Simulation summary

At the rev-vdW-DF2 level, gaseous Ru(C5Me5)(C5H7N2) (C5H7N2 has SMILES Cc1cc(C)[n-]n1) (from the P212121 structure with 4 formula units per primitive unit cell) shows a lowest vibrational frequency in the harmonic approximation of 12 cm-1.